* hydrogenated amorphous silicon carbide (SiC:H) with 42% H (modelled as Si40C44H60), one Xe atom, at one cell's bottleneck, in a ring of 14 Si and 11 C atoms, centred 1.14 Å from the nearest atom of the undisturbed glass, closest contact Xe to H 2.35 Å: transition-state theory on r2SCAN+rVV10 (remark: not checked against measurements; the glass is a bond-switching model; uncertain by an order of magnitude or more; a real film may be far more permeable) log_10 of the 25 °C dilute-gas permeability through that cell, expressed in mol s⁻¹ m⁻¹ Pa⁻¹ -89.8, log_10 of the 200 °C dilute-gas permeability through that cell, expressed in mol s⁻¹ m⁻¹ Pa⁻¹ -62.0, log_10 of the 400 °C dilute-gas permeability through that cell, expressed in mol s⁻¹ m⁻¹ Pa⁻¹ -47.9
* a-SiO2, one NO molecule, at the bottleneck of one simulation cell, within a ring of 8 Si and 8 O, centered 2.04 Å from the nearest atom of the unperturbed glass, shortest contact N···O 2.47 Å: transition-state theory on r2SCAN+rVV10 (remark: not checked against measurements; a learned potential made the glass; the search can miss sites where the gas takes an electron or reacts; uncertain by an order of magnitude or more; a real film may be far more permeable) log_10 of the 25 °C dilute-gas permeability through that cell, expressed in mol s⁻¹ m⁻¹ Pa⁻¹ -26.4, log_10 of the 200 °C dilute-gas permeability through that cell, expressed in mol s⁻¹ m⁻¹ Pa⁻¹ -22.4, log_10 of the 400 °C dilute-gas permeability through that cell, expressed in mol s⁻¹ m⁻¹ Pa⁻¹ -20.2, log_10 of the 900 °C dilute-gas permeability through that cell, expressed in mol s⁻¹ m⁻¹ Pa⁻¹ -18.0
* hydrogenated a-Si containing 10 atomic percent hydrogen (represented by H12Si108), one NO molecule: transition-state theory on PBE0-D3(BJ) on r2SCAN+rVV10 geometries (remark: not checked against measurements; a learned potential made the glass; the search can miss sites where the gas takes an electron or reacts; for the intact gas, which may also react with the glass; may be too low, as a cell with no path isn't counted; uncertain by an order of magnitude or more; a real film may be far more permeable; in some cells the gas reacts beyond the saddle) log10 of the permeability in mol/(m s Pa) (dilute gas, 25 °C, median from one cell) -37.8, log10 of the permeability in mol/(m s Pa) (dilute gas, 200 °C, median from one cell) -29.5, log10 of the permeability in mol/(m s Pa) (dilute gas, 400 °C, median from one cell) -25.3
* hydrogenated amorphous silicon nitride (SiN:H) with 20% H (modelled as Si44N62H26), one CO molecule: transition-state theory on PBE0-D3(BJ) on r2SCAN+rVV10 geometries (remark: not checked against measurements; the glass is a bond-switching model; for the intact gas, which may also react with the glass; uncertain by an order of magnitude or more; a real film may be far more permeable; in some cells what the saddle joins is unconfirmed, or the gas reacts beyond the saddle) log10 of the permeability coefficient in mol/(m·s·Pa) at infinite dilution and 25 °C, median over 5 simulation cells -60.0, log10 of the permeability coefficient in mol/(m·s·Pa) at infinite dilution and 200 °C, median over 5 simulation cells -43.7, log10 of the permeability coefficient in mol/(m·s·Pa) at infinite dilution and 400 °C, median over 5 simulation cells -35.4
* a-Si2N2O, one N2 molecule, limiting constriction of one cell, 8 Si/6 N/2 O ring, centered 1.54 Å from the closest atom of the pristine network, guest–host d_min = 2.27 Å for N···O: transition-state theory on r2SCAN+rVV10 (remark: not checked against measurements; a learned potential made the glass; for the intact gas, which may also react with the glass; uncertain by an order of magnitude or more; a real film may be far more permeable) log_10 of the 25 °C dilute-gas permeability through that cell, expressed in mol s⁻¹ m⁻¹ Pa⁻¹ -90.7, log_10 of the 200 °C dilute-gas permeability through that cell, expressed in mol s⁻¹ m⁻¹ Pa⁻¹ -62.9, log_10 of the 400 °C dilute-gas permeability through that cell, expressed in mol s⁻¹ m⁻¹ Pa⁻¹ -48.7, log_10 of the 900 °C dilute-gas permeability through that cell, expressed in mol s⁻¹ m⁻¹ Pa⁻¹ -34.3
* hydrogenated amorphous carbon with 36 atomic percent hydrogen (simulated as C96H54), one NO molecule, at the bottleneck of one cell, 21-membered C ring, centered 1.29 Å from the nearest atom of the unperturbed glass, shortest contact O–H 2.07 Å: transition-state theory on r2SCAN+rVV10 (remark: not checked against measurements; the glass is a bond-switching model; the search can miss sites where the gas takes an electron or reacts; uncertain by an order of magnitude or more; a real film may be far more permeable) log_10 of the 200 °C dilute-gas permeability through that cell, expressed in mol s⁻¹ m⁻¹ Pa⁻¹ -25.4, log_10 of the 400 °C dilute-gas permeability through that cell, expressed in mol s⁻¹ m⁻¹ Pa⁻¹ -22.3
* sp²-bonded amorphous BN, one HF molecule: transition-state theory on PBE0-D3(BJ) on r2SCAN+rVV10 geometries (remark: not checked against measurements; the glass is a bond-switching model; may hold only below about 10^2 Pa; for the intact gas, which may also react with the glass; may be too low, as a cell with no path isn't counted; uncertain by an order of magnitude or more; a real film may be far more permeable; in some cells the gas reacts beyond the saddle) log10 of the permeability coefficient in mol/(m·s·Pa) at infinite dilution and 25 °C, median over 2 simulation cells -37.3
* carbon-doped oxide (SiCOH) with one CH3 per Si (amorphous Si22C22O33H66 model), one Ar atom, single-cell bottleneck, center-to-nearest-atom distance 1.66 Å in the pristine glass, closest approach 2.53 Å between Ar and H: transition-state theory on r2SCAN+rVV10 (remark: not checked against measurements; the glass is a bond-switching model; the gas only turns or shifts at the saddle; one of the path's saddles is unconfirmed, so the barrier may be too low; uncertain by an order of magnitude or more; a real film may be far more permeable) log_10 of the 25 °C dilute-gas permeability through that cell, expressed in mol s⁻¹ m⁻¹ Pa⁻¹ -18.2, log_10 of the 200 °C dilute-gas permeability through that cell, expressed in mol s⁻¹ m⁻¹ Pa⁻¹ -16.6, log_10 of the 400 °C dilute-gas permeability through that cell, expressed in mol s⁻¹ m⁻¹ Pa⁻¹ -15.7
* a-Ta2O5, one N2 molecule: transition-state theory on r2SCAN on r2SCAN+rVV10 geometries (remark: not checked against measurements; a learned potential made the glass; uncertain by an order of magnitude or more; a real film may be far more permeable; in some cells a lower path may be missing, or what the saddle joins is unconfirmed, or the top is approximate, as no saddle converged) log10 of the permeability coefficient in mol/(m·s·Pa) at infinite dilution and 25 °C, median over 5 simulation cells -66.5, log10 of the permeability coefficient in mol/(m·s·Pa) at infinite dilution and 200 °C, median over 5 simulation cells -47.7, log10 of the permeability coefficient in mol/(m·s·Pa) at infinite dilution and 400 °C, median over 5 simulation cells -38.0
* amorphous ZrSiO4, one He atom: transition-state theory on rev-vdW-DF2 on r2SCAN+rVV10 geometries (remark: the same calculation in r2SCAN+rVV10 missed its lab check on average over such films; a learned potential made the glass; uncertain by an order of magnitude or more; a real film may be far more permeable) log10 of the permeability coefficient in mol/(m·s·Pa) at infinite dilution and 25 °C, median over 5 simulation cells -26.8, log10 of the permeability coefficient in mol/(m·s·Pa) at infinite dilution and 200 °C, median over 5 simulation cells -21.7, log10 of the permeability coefficient in mol/(m·s·Pa) at infinite dilution and 400 °C, median over 5 simulation cells -19.1, log10 of the permeability coefficient in mol/(m·s·Pa) at infinite dilution and 900 °C, median over 5 simulation cells -16.5
* SiCO glass without hydrogen (carbon content 9 at.%, represented by Si42C10O64), one NH3 molecule, bottleneck in one glass model, ring made of 9 Si, 2 C and 7 O atoms, centred 1.71 Å from the nearest unperturbed host atom, closest guest–host contact N–Si at 1.90 Å: transition-state theory on r2SCAN+rVV10 (remark: not checked against measurements; the glass is a bond-switching model; may hold only below about 10^-3 Pa; for the intact gas, which may also react with the glass; uncertain by an order of magnitude or more; a real film may be far more permeable) log_10 of the 25 °C dilute-gas permeability through that cell, expressed in mol s⁻¹ m⁻¹ Pa⁻¹ -25.0
* bridged organosilica glass (SiCOH) with 25% CH2 and 75% O bridges (simulated as Si32C16O48H32), one HCl molecule, single-cell bottleneck, center-to-nearest-atom distance 1.45 Å in the pristine glass, closest approach 1.93 Å between H and O: transition-state theory on r2SCAN+rVV10 (remark: not checked against measurements; the glass is a bond-switching model; may hold only below about 10^4 Pa; what the saddle joins is unconfirmed; a lower path may be missing; the top is approximate, as no saddle converged; uncertain by an order of magnitude or more; a real film may be far more permeable) log_10 of the 25 °C dilute-gas permeability through that cell, expressed in mol s⁻¹ m⁻¹ Pa⁻¹ -24.1